- CoNi4Al5 intermetallic [C2/m, No. 12], (110)-oriented surface, 7.6 Å film: HSE (remark: doubtful: it includes the strain energy of another functional's geometry) specific surface energy 2.0 J/m^2
- LuCuAl intermetallic [P-62m, No. 189], (10-10)-oriented surface, 18.1 Å film: r²SCAN+SOC (remark: doubtful: it includes the strain energy of another functional's geometry) specific surface energy 1.8 J/m^2
- Au2Ag3 intermetallic [Fdd2, No. 43], (100)-oriented surface, 9.7 Å film: MS-PBEl (remark: doubtful: it includes the strain energy of another functional's geometry) specific surface energy 0.7 J/m^2
- yttrium bismuth telluride (Y4BiTe3) [I4/mmm, No. 139], (100)-oriented surface, 9.2 Å film: HSE12s (remark: doubtful: it includes the strain energy of another functional's geometry) specific surface energy 0.4 J/m^2
- Sc3Ru2Ni intermetallic [P4/mmm, No. 123], (110)-oriented surface, 4.5 Å film: vdW-DF-cx (remark: doubtful: it includes the strain energy of another functional's geometry) specific surface energy 2.0 J/m^2
- RbCO2(010) surface [Pbam, No. 55], 22.6 Å film: HSE (remark: doubtful: it includes the strain energy of another functional's geometry) specific surface energy 1.6 J/m^2
- hafnium germanide (HfGe2) [P6_222, No. 180], (0001)-oriented surface, 11.6 Å film: PET-OMAD-S (machine-learned potential) specific surface energy 1.6 J/m^2
- Co3Ga [I4/mmm], (100) surface, 5.4 Å film: HSE (remark: doubtful: it includes the strain energy of another functional's geometry) specific surface energy 1.5 J/m^2
- TaSiP(100) surface [P4/nmm, No. 129], 6.8 Å film: GGA-PBEsol specific surface energy 2.3 J/m^2
- ordered Cd0.8Zn0.2S0.2Te0.8(100) surface [Imm2, No. 44], 6.7 Å film: PET-MAD-S 1.6 (machine-learned potential) (remark: doubtful: the cells may differ in a second way, such as a distortion that only some of them made, so their differences needn't come from the stated change) specific surface energy 0.3 J/m^2
- Nb6Mo5Ru [Immm], (001) surface, 20.3 Å film: HISS (remark: doubtful: it includes the strain energy of another functional's geometry) specific surface energy 3.2 J/m^2
- Fe2Co2PtNi [P-3m1], (10-10) surface, 3.5 Å film: HSEsol (remark: doubtful: it includes the strain energy of another functional's geometry) specific surface energy 2.4 J/m^2
- HfCs2Cl4Br2(100) surface [C2/m, No. 12], 6.4 Å film: HSE specific surface energy 0.1 J/m^2
- ordered ZnS0.25Se0.5Te0.25(11-20) surface [R3m, No. 160], 6.0 Å film: MACE-MPA-0 (machine-learned potential) specific surface energy 0.3 J/m^2
- cesium nickel telluride (Cs2Ni3Te4) [Fmmm, No. 69], (110)-oriented surface, 5.7 Å film: r²SCAN specific surface energy 0.5 J/m^2
- Ti4MoBi [C2/m], (100) surface, 14.3 Å film: r²SCAN+SOC (remark: doubtful: it includes the strain energy of another functional's geometry) specific surface energy 2.2 J/m^2